NbMoSSe3 (space group P3m1) / PBE+D3(BJ) / E_form: -0.82 eV atom⁻¹
Bi2FeAlO6 (space group R3) / PBE / E_form: -1.63 eV atom⁻¹
TaVO5 (space group I4mm, tetragonal) / PBE / E_form: -2.44 eV atom⁻¹
VAsI (space group P-6m2, hexagonal) / PET-OMat-S (machine-learned potential) (remark: doubtful: it includes the strain energy of another functional's geometry) / E_form: -0.15 eV atom⁻¹